Calculations on a substitutional Cu impurity at the Ga site (Cu_Ga) in zinc-blende GaP in F-43m (charge -2) with r2SCAN meta-GGA yield an average net Bader charge of 4 phosphorus atoms at a distance of 2.3 Å from the defect centre of -0.72 e and an average net Bader charge of 12 gallium atoms at a distance of 3.8 Å from the defect centre of 0.78 e.
Calculations on Au on In's site in zinc-blende InP in F-43m (charge -2) with r2SCAN meta-GGA yield an average net Bader charge of 4 phosphorus atoms at a distance of 2.4 Å from the defect centre of -0.62 e and an average net Bader charge of 11 indium atoms at a distance of 4.1 Å from the defect centre of 0.81 e.